DFT results

* AlB2N2P (space group Imm2), -3.6% biaxial strain in the (001) plane: PBE+D3(BJ) computed band gap E_g 0.00 eV
* Hf3TaS3Se5, sheet: LDA computed band gap E_g 0.00 eV
* Ca2TiPbO6 (space group Fm-3m): LDA computed band gap E_g 1.88 eV
* HfZr2N3 (space group P-3m1), +2% biaxial strain in the (0001) plane, other dimensions held: PBE computed band gap E_g 0.00 eV
* ordered GaSe0.5S0.5 (space group P-3m1): GW (G0W0 from PBEsol) computed band gap E_g 2.06 eV
* ordered In0.75Ga0.25Se0.5S0.5 (space group P3m1), -3% biaxial strain in the (0001) plane: HSE06@PBE computed band gap E_g 1.83 eV
* TiHfCSi (space group R3m), at 6 GPa: PBEsol computed band gap E_g 0.00 eV
* SrCaBr4 (space group P4/nmm): HSE06@PBE computed band gap E_g 4.18 eV
* MoFeB (space group Fmmm): r2SCAN computed band gap E_g 0.00 eV
* TiMo3Se4Te4, 2D sheet: PBEsol+SOC computed band gap E_g 0.00 eV
* Ga6AlP2As5 (space group Cm), +0.5% uniaxial strain along [100]: HSE06@PBE (remark: doubtful: the k-mesh, or the interpolation on it, may be too coarse) computed band gap E_g 1.46 eV
* ordered Mg0.5Zn0.5Se (space group P3m1), P3m1 order with 50% unlike pairs: HSE06@PBE computed band gap E_g 2.79 eV